First-principles data

compound; case; method; remark; shortest Rh–Rh bond length [Å]; Rh-Rh bond length (max) [Å]; d(Rh–Br_ads) [Å]
bare Rh(111); "surface Rh atom (bonded to 9 Rh, and to Br of the adsorbate; level with the adsorbate-free surface's top heavy atom; one of 4 alike) beside intact adsorbed TiBr4, coverage 1.01 per nm²"; r2SCAN+rVV10; partly dissociated, with a bond stretched by over 18%; 2.64; 2.73; 2.64